{"formula": "Ge vacancy near the SiO2/Si0.75Ge0.25(001) interface (Si0.75Ge0.25 strained to Si)", "case": "0.5 Å into the Si0.75Ge0.25 from interface 1, at a site bonded to 1 Ge + 3 Si", "xc": "HSE06", "remark": "one site in one model; one charge is only metastable; includes a wider rearrangement of the stack; a lower state of another sort isn't counted; this method missed its lab check", "Et − Ev (0/-2), Si0.75Ge0.25 [eV]": 1.57, "energy from the 0/-2 defect transition level up to the Si0.75Ge0.25 CBM [eV]": -0.65, "(0/-2) charge transition level above the VBM of amorphous SiO2 [eV]": 5.31, "EC − Et (0/-2, a-SiO2) [eV]": 2.16, "Et − Ev (-1/-2), Si0.75Ge0.25 [eV]": 1.53, "energy from the -1/-2 defect transition level up to the Si0.75Ge0.25 CBM [eV]": -0.61}